a Fe adatom on Ni(111) was studied in RPBE, where its distance to the nearest Ni atom (at the easiest hop's saddle) equals 2.23 Å, its height above the clean surface's outermost atom (at the easiest hop's saddle) equals 1.75 Å, its Bader charge (at the easiest hop's saddle) equals 0.36 e and its magnitude of its Hirshfeld spin moment (at the easiest hop's saddle) equals 3.39 μB.